At the PBEsol+U level, SrGeTa2O8 [C2/m] shows a theoretical band-gap energy of 4.21 eV.

At the r2SCAN level, AuAgSn intermetallic [P4/nmm] shows a theoretical band-gap energy of 0.00 eV.

According to HISS, the yttrium bismuth oxide Y<sub>2</sub>BiO<sub>2</sub> [I4/mmm] (+4.5% strain along [100], no Poisson relaxation) has a theoretical band-gap energy of 0.00 eV. As measured, unstrained Y2BiO2 (I4/mmm) has a band gap of 0 eV (a metal, no gap).

According to r2SCAN+rVV10, CdZn<sub>4</sub>S<sub>4</sub>Te [R3m] has a theoretical band-gap energy of 0.59 eV.